At the HSE06 on r2SCAN+rVV10 geometries level, zinc blende GaN doped with 25% Cr on the cation sites (stress-free, one quasi-random Ga36Cr12N48 cell) (remark: this method missed its lab check) shows a calculated band gap (counting any defect levels) of 0.93 eV.
At the PBEsol on HSE06 geometries level, vanadium at the tin position in tetragonal rutile SnO2 (charge 0, spin 1/2, about D2h symmetry, nucleus: O with 1 V at 1.97 Å and 2 Sn at 2.08 Å, 1.97 Å from the atom with the most spin, mean of 4 alike) shows an isotropic ¹⁷O hyperfine coupling a of -1.80 MHz, an axial ¹⁷O hyperfine coupling b (A∥ = a + 2b) of -2.13 MHz, a quadrupole coupling eQVzz/h of ¹⁷O of 4.40 MHz and a net spin on the atom (in its Voronoi cell) of -0.001 electrons.
According to r2SCAN+rVV10 on rev-vdW-DF2 geometries, an ordered monolayer of C6H6O (R-OH → RO* + ½ H2, R = phenyl) on (111) face of bare rhodium (4.02 molecules per nm², 2 per cell) (remark: not checked against measurements; a ring has leant over, and binds through its carbons) has a reaction energy per molecule (from the uncoated surface and the gas, negative if favourable) of -1.44 eV.
According to optB88-vdW on rev-vdW-DF2 geometries, an ordered monolayer of the silanetriol C4H12O3Si (O-H* + R-Si(OH)3 → O-Si(OH)2R* + H2O, R = butyl) on hydroxylated monoclinic HfO2(-111), with 2.3 terminal OH and 2.3 bridging OH per nm² (remark: this kind of calculation missed its lab check; the silanes aren't cross-linked; at one density or more, protons moved, so the layer isn't quite the equation's product; at one density or more, includes a rearrangement of the surface) has a packing density with the lowest energy per molecule (out of 2.29 and 4.58) of 2.29 molecules/nm².
At the r2SCAN ΔSCF on r2SCAN+rVV10 geometries level, an O atom (bonded to C and Ti; one of 2 alike) of intact adsorbed Ti(OiPr)4 on bare β-Si3N4 (0001) surface (coverage 0.67 per nm²) (remark: not checked against measurements; the surface is metastable, as it has a lower form) shows a core-level O 1s binding-energy shift (relative to O bonded to C and Ti in gaseous Ti(OiPr)4) of 0.75 eV, an initial-state part of the O 1s shift (relative to O bonded to C and Ti in gaseous Ti(OiPr)4) of 1.90 eV and a final-state (screening) part of the O 1s shift (relative to O bonded to C and Ti in gaseous Ti(OiPr)4) of -1.15 eV.
According to r2SCAN, layered hexagonal (held flat) AlN with Mg on 12.5% of the cation sites and Zr on 12.5% of the cation sites, with the dopants confined to every second basal plane (stress-free, Al36Mg6Zr6N48 cell) (remark: the same calculation in HSE06 missed its lab check) has a calculated band gap (counting any defect levels) of 1.66 eV.
At the r2SCAN+rVV10 level, the reaction O-H* + ZnCl2 → O-ZnCl* + HCl (first ligand exchange) on hydroxylated (010) surface of β-Ga2O3 with terminal and bridging OH densities of 5.8 and 5.8 nm⁻², respectively (1.37 nm² cell) (remark: not checked against measurements) shows an adsorption energy before reaction (negative if bound) of -2.01 eV and a reaction energy (from the separated reactants to the separated products, at the best site found) of -0.98 eV.
According to harmonic transition-state theory on rev-vdW-DF2, the reaction MoF* → Mo* + F* on Si-terminated Mo3Si(110) precovered with 14.8 Si per nm² (1.35 nm² cell) (remark: this method missed its lab check on clean surfaces' barriers; the surface itself rearranges; the layer has a lower arrangement that the search missed; the barrier may be too high, as the path starts above the reactants' lowest state; the saddle has no imaginary mode on a rigid slab; a lower path, on which other bonds change too, may exist) has a log10 of the forward rate constant in s⁻¹ (200 °C) of 3.0, a log10 of the forward rate constant in s⁻¹ (300 °C) of 4.6 and a log10 of the forward rate constant in s⁻¹ (400 °C) of 5.7.